As3Co4S5 (space group R3) was studied in DFT-r2SCAN, where its zz component of the As electric-field-gradient tensor in its principal axis system equals 25.3 ×10²¹ V/m², its arsenic electric field gradient (EFG) asymmetry parameter equals 0.06, its unsigned quadrupole coupling constant (QCC) of As equals 190 MHz and its As NQR frequency ν_NQR (highest line) equals 95.1 MHz.
Within DFT-r2SCAN, AlMgY (space group P6_3/mmc) is found to have a spectral reflectance R(λ) at 450 nm of 58 %, a spectral reflectance R(λ) at 550 nm of 57 %, a spectral reflectance R(λ) at 633 nm of 57 % and a spectral reflectance R(λ) at 650 nm of 57 %.
Within r2SCAN+rVV10, In2GaSnSe6 (space group C2/c) is found to have a N(EF) of 0.17 per eV per atom.
Within DFT-r2SCAN, Ag14Mn2Se9 (space group P-3) is found to have a ΔHf of -0.21 eV atom⁻¹.
Mn2PtO6 (space group P321) was studied in r2SCAN+U, where its volume per atom equals 9.7 A^3/atom.
Within DFT-HSE06, GeK2NpSe4 (space group P2/m) is found to have a calculated direct band gap of 1.44 eV.
Cl2Cu4La5O4P4 (space group I4/mmm) was studied in DFT-r2SCAN (remark: metallic, and in good metals electrons carry most of the heat), where its K/G equals 1.94, its longitudinal speed of sound equals 4.94 km s⁻¹, its shear-wave speed cs equals 2.73 km s⁻¹, its average sound velocity equals 3.04 km s⁻¹, its Debye temp. equals 347 K and its minimal lattice thermal conductivity (k_min) equals 0.85 W m⁻¹ K⁻¹.
Hf2CuGe2 (space group C2/m) was studied in DFT-r2SCAN, where its Bader partial charge averaged over Hf sites equals 1.41 e, its Bader partial charge averaged over Cu sites equals -0.54 e and its Bader partial charge averaged over Ge sites equals -1.14 e.
RbS3SnY (space group Pnma) was studied in r2SCAN+rVV10, where its S 3p orbital occupancy per atom equals 4.8 and its centroid of the occupied S 3p PDOS (E_VBM = 0) equals -2.64 eV.
Within DFT-r2SCAN, Bi2Ca2O5 (space group P2_1/c) is found to have an elastic stiffness constant C44 of 39.6 GPa, an elastic stiffness constant C55 of 27.7 GPa, an elastic stiffness constant C66 of 30.0 GPa, an elastic stiffness constant C15 of -29.9 GPa, an elastic stiffness constant C25 of -10.1 GPa and an elastic stiffness constant C35 of -19.5 GPa.
FeMn2O6Ta (space group R3) was studied in r2SCAN+U, where its m*_DOS (electrons) equals 19 m₀, its effective DOS Nc (T = 300 K) equals 2.1e+21 cm^-3, its E(next same-spin CB) − E(lowest CB) equals 0.00 eV, its effective hole mass equals 11 m₀, its hole density-of-states effective mass equals 18 m₀ and its effective valence band density of states (300 K) equals 1.9e+21 cm^-3.
The 119Sn Mössbauer spectrum of Au4Sn2Y (space group R-3m) was studied in DFT-r2SCAN, where its tin isomer shift referenced to SnO2 or CaSnO3 equals 1.80 mm/s and its nuclear quadrupole splitting of Sn equals 0.04 mm/s.